DFT results

We ran HSE06 ΔSCF on r²SCAN+rVV10 geometries on an F atom (bonded to W, and to Hf of the surface; one of 3 alike) of intact adsorbed WF6 on amorphous HfO$_{2}$ surface with F at an areal density of 6.7 atoms/nm² (coverage 0.84 × 10¹⁴ cm⁻²) (remark: its lab check passed, but had no case like this; one small patch, and a learned potential made the glass; the surface is metastable, as it has a lower form; a bond of the surface opens) and found that its core-level F 1s binding energy (from the vacuum level of the adsorbate-free surface, calibrated to one measured line) is 690.89 eV.
When an added F atom (bonded to 2 Ti at 2.16 to 2.23 Å and 2 Hf at 2.35 to 2.37 Å; 1.4 Å outside the electrode's outer plane that the polarization points away from) at F on O's site (1.4 Å outside the electrode's outer plane that the polarization points away from) in a stack of o-phase Hf$_{0.5}$Zr$_{0.5}$O$_{2}$ MIM stack with TiN(111) as both electrodes is calculated with PBEsol ΔSCF on r²SCAN geometries (remark: atoms' shifts narrowly missed their lab check; one small model of the interface; atoms move off their sites; the stack's own moments are left out; the oxide's binding energies are probably too high), the core-level F 1s binding energy (from the Fermi level, calibrated to one measured line) is 686.13 eV.